First-principles data

## Gd3AsS2 [P-3m1]
r²SCAN+rVV10 results
shear modulus: 57 GPa
Young's modulus: 142 GPa

## CuHfSiAs [P4/nmm]
PBEsol results
shear modulus: 83 GPa
Young's modulus: 208 GPa

## YMn6Ge6 [P6/mmm]
r2SCAN results
shear modulus: 96 GPa
Young's modulus: 233 GPa

## grattarolaite (Fe3O3(PO4)) [R3m]
r²SCAN+U results
shear modulus: 54 GPa
Young's modulus: 145 GPa